crystal  system  theory  remark  quadrupole coupling C_Q of ⁷¹Ga [MHz]
low-density amorphous InGaZnO4 (4.75 g/cm³)  Ga atom (bonded to 4 O at 1.80 to 1.91 Å), pristine structure from quench run 2  r2SCAN with semicore states  such values missed their lab check; a learned potential made the glass  -21.7